{"formula": "F* on Al-terminated RuAl(100) with CH3* preadsorbed at a coverage of 5.6 nm⁻²", "case": "surface cell area 1.07 nm²", "xc": "rev-vdW-DF2", "remark": "this method missed its lab check on clean surfaces", "chemisorption or physisorption energy (negative if bound) [eV]": -5.54, "ΔE_ads relative to the clean surface (positive = weaker adsorption) [eV]": 0.39}
{"formula": "first transition state in the aqueous oxidation of the Si-Si bond of Si(SiH3)(NH2)(OH)-SiH3 (a cluster model of silicon with nitrogen) by H2O2", "case": "3 further explicit waters, etchant at 1 mol/L, multistep oxidation; at this point: Si-O forms and 4 H transfers", "xc": "ωB97M-V/SMD//B3LYP-D4", "Si-Si WBO (bond to leaving group)": 0.90, "IAO charge on the central Si atom [e]": 1.01, "leaving-silicon IAO charge [e]": 0.32, "Si-O Wiberg bond order (forming bond)": 0.44}